First-principles data

PET-MAD-S 1.6 (machine-learned potential) run on Be2CdZnSe4 (space group Amm2) (remark: without LO-TO splitting) finished: highest optical phonon frequency at Γ = 511 1/cm
HSE06 run on BaAgSeF (space group #129), +3% uniaxial strain along [100] finished: computed band-gap energy = 2.14 eV